Ir (Fm3̄m), uniaxial strain ⊥ (100), zero transverse strain | r2SCAN meta-GGA | minimum phonon frequency over q-points commensurate with a small supercell at a tensile strain of 6% (excluding acoustic modes at Γ, imaginary given as negative): 2.31 THz | minimum phonon frequency over q-points commensurate with a small supercell at a tensile strain of 9% (excluding acoustic modes at Γ, imaginary given as negative): 1.79 THz
N1 Ti1 (Fm3̄m), uniaxial strain ⊥ (100), zero transverse strain | r2SCAN meta-GGA | minimum phonon frequency over q-points commensurate with a small supercell at a tensile strain of 6% (excluding acoustic modes at Γ, imaginary given as negative): 1.92 THz
Si (Fd3̄m), (111)[112̄] shear superimposed on a constant hydrostatic tensile stress of 2 GPa, other stress components relaxed, stress and strain relative to the hydrostatic state | r2SCAN meta-GGA | frequency of the softest non-translational phonon mode in a small supercell under 28% shear strain (negative values denote imaginary modes): 3.60 THz
Co (P63/mmc), under a constant hydrostatic pressure of 8 GPa, in tension along [2-1-10], other stresses relaxed, stress and strain counted from the hydrostatic state | DFT (PBEsol) | minimum phonon frequency over q-points commensurate with a small supercell at a tensile strain of 7.5% (excluding acoustic modes at Γ, imaginary given as negative): 3.48 THz
B1 N1 (P6₃/mmc), layered hexagonal structure, in tension along [0001], other stresses relaxed | r²SCAN+rVV10 | minimum phonon frequency over q-points commensurate with a small supercell at a tensile strain of 12.5% (excluding acoustic modes at Γ, imaginary given as negative): 0.62 THz
Ta (Im3̄m), sheared along [111̄] on (123), cell otherwise free to relax | r2SCAN meta-GGA | frequency of the softest non-translational phonon mode in a small supercell under 8.8% shear strain (negative values denote imaginary modes): 1.35 THz
InP (F-43m), in uniaxial strain normal to (111), lateral lattice held | r2SCAN meta-GGA | minimum phonon frequency over q-points commensurate with a small supercell at a tensile strain of 15% (excluding acoustic modes at Γ, imaginary given as negative): 1.53 THz
N1 Ta1 (P6̄m2), isostructural with WC, tensile axis [0001], superposed isotropic tensile stress held at 2 GPa, remaining stresses relaxed, stress and strain with respect to the hydrostatically expanded crystal | r2SCAN meta-GGA (remark: past the first instability in r2SCAN) | minimum phonon frequency over q-points commensurate with a small supercell at a tensile strain of 17.5% (excluding acoustic modes at Γ, imaginary given as negative): -6.68 THz | minimum phonon frequency over q-points commensurate with a small supercell at a tensile strain of 27.5% (excluding acoustic modes at Γ, imaginary given as negative): -14.28 THz
Rh (Fm3̄m), sheared along [11̄0] on (111), cell otherwise free to relax | r2SCAN meta-GGA | frequency of the softest non-translational phonon mode in a small supercell under 12.2% shear strain (negative values denote imaginary modes): 1.28 THz
Al2 O3 (R3̄c), corundum-type, [21̄1̄0] tensile loading, remaining stresses kept at zero | r2SCAN meta-GGA (remark: past the first instability in r2SCAN) | minimum phonon frequency over q-points commensurate with a small supercell at a tensile strain of 15% (excluding acoustic modes at Γ, imaginary given as negative): -4.53 THz
SiC (P63mc), 4H polytype, in shear on (11-20) along [0001], other stresses relaxed | r2SCAN meta-GGA | frequency of the softest non-translational phonon mode in a small supercell under 21% shear strain (negative values denote imaginary modes): 4.84 THz | frequency of the softest non-translational phonon mode in a small supercell under 31.5% shear strain (negative values denote imaginary modes): 3.18 THz
Al1 Ru1 (Pm3̄m), sheared along [100] on (001), cell otherwise free to relax | r2SCAN meta-GGA | frequency of the softest non-translational phonon mode in a small supercell under 14% shear strain (negative values denote imaginary modes): 1.83 THz
Al1 Ni1 (Pm3̄m), sheared along [111̄] on (123), cell otherwise free to relax | r2SCAN meta-GGA | frequency of the softest non-translational phonon mode in a small supercell under 24.5% shear strain (negative values denote imaginary modes): 1.17 THz
LiTaO3 (R3c), LiNbO3-type structure, in shear on (11-20) along [1-100], other stresses relaxed | r2SCAN meta-GGA | lowest zone-center optical phonon frequency at 10.5% shear strain (negative if imaginary): 4.22 THz | lowest zone-center optical phonon frequency at 14% shear strain (negative if imaginary): 3.61 THz
Hf1 O2 (P2₁/c), laterally constrained uniaxial deformation normal to (100), baddeleyite structure, a < b < c, monoclinic angle β = 100° | r2SCAN meta-GGA (remark: past the first instability in r2SCAN) | minimum phonon frequency over q-points commensurate with a small supercell at a tensile strain of 12% (excluding acoustic modes at Γ, imaginary given as negative): 2.00 THz
Mo (Im3̄m), (112)[1̄1̄1] shear superimposed on a constant hydrostatic tensile stress of 2 GPa, other stress components relaxed, stress and strain relative to the hydrostatic state | r2SCAN meta-GGA | frequency of the softest non-translational phonon mode in a small supercell under 15.8% shear strain (negative values denote imaginary modes): 2.48 THz